Computed values

Compound  Symmetry  System  Functional  Remark  E_vac − E_VBM [eV]
Cd4FeOSe4  I-4  (100) surface, 4.5 Å film  HSE06  -  5.36
RhRb3H6(110) surface  #225  12.2 Å film  r2SCAN+rVV10  -  3.65
Ba5Bi2O2  C2/m  (010) surface, 11.1 Å film  PBEsol  -  2.31
GaSe2  P-1  sheet, 2 layers  rVV10  -  4.89
KCaAs  P4/nmm  (100) surface, 7.6 Å film  PBEsol  -  3.52
CaZnOS  P63mc  (11-20) surface, 5.6 Å film  LDA  -  5.31
12H-CdI2  #164  free-standing 2D crystal, 3 layers  HSEsol  -  7.00
PtFeTi2Sb2(110) surface  #122  6.4 Å film  r²SCAN  -  4.43
InSe3  #1  free-standing 2D crystal, 1 layer  mTASK  doubtful  5.36
ordered In0.2Ga0.8P0.4As0.6(100) surface  #119  8.0 Å film  r²SCAN  -  5.26
Na2KP(110) surface  #225  7.6 Å film  vdW-DF-cx  -  3.18
AlGa2Sb3(10-10) surface  #186  3.7 Å film  HISS+SOC  -  5.63